| Compound | System | Theory | Remark | Result |
|---|---|---|---|---|
| reaction AlH(MeCp)* → AlH* + (MeCp)* on Al-terminated D023-ZrAl3(110) | - | harmonic transition-state theory on optB88-vdW//rev-vdW-DF2 | the same calculation in rev-vdW-DF2 missed its lab check on barriers | log10 of the forward rate constant in s⁻¹ (200 °C) 7.4; log10 of the forward rate constant in s⁻¹ (300 °C) 8.4; log10 of the forward rate constant in s⁻¹ (400 °C) 9.1; log10 of the backward rate constant in s⁻¹ (300 °C, per site at unit coverages) 9.6 |
| the Σ3 (111)[1-10] symmetric tilt grain boundary in fluorite CoSi2 | pulled along its normal at 0 K with the lateral lattice held, 30-site bicrystal 3.8 Å across at its narrowest with boundaries 15 Å apart, 450 eV cutoff, strain counted from the clean bicrystal's length | r²SCAN | a lower structure of the boundary may exist; the cell has a further fault beside this boundary | distance between the Co-Si neighbours that the load stretches most (at the highest stress) 3.12 Å; radius of the largest void, to the nearest nucleus (at the highest stress) 2.3 Å; largest lateral slip between neighbouring atoms (at the highest stress) 0.0 Å |
| single oxygen adatom on a bare NiAl(110) surface | - | transition-state theory on r²SCAN+rVV10 | this method missed its lab check on barriers | rate per path of hopping in the easiest direction (25 °C) 0.00027 s⁻¹; rate per path of hopping in the easiest direction (100 °C) 0.56 s⁻¹; rate per path of hopping in the easiest direction (250 °C) 3300 s⁻¹; rate per path of hopping in the easiest direction (400 °C) 420000 s⁻¹ |
| clean Ta(110) | ordered monolayer of the thiol C6HF5S (R-SH → RS* + ½ H2, R = pentafluorophenyl), 3.72 molecules per nm², 2 per cell | BEEF-vdW on rev-vdW-DF2 geometries | this kind of calculation missed its lab check; such changes were mostly too negative; a packing with broken molecules is lower, so the layer may not last | change in work function on coating -0.17 eV |